DFT results

orthorhombic CdMnTe2 (space group Pmm2, #25); DFT-LDA (remark: not the ground state); total magnetic moment per atom 1.2 μB per atom
orthorhombic Co2Mo (space group Immm, #71), +3% biaxial strain parallel to (001), zero out-of-plane strain; r²SCAN+rVV10; total magnetic moment per atom 0.9 μB per atom
tetragonal N3Ru2Zr (space group P4/mmm, #123); HSE06 hybrid DFT; total magnetic moment per atom 0.2 μB per atom
rhombohedral TaVZr2 (space group R-3m, #166); DFT (PBEsol) (remark: not the ground state); total magnetic moment per atom 0.0 μB per atom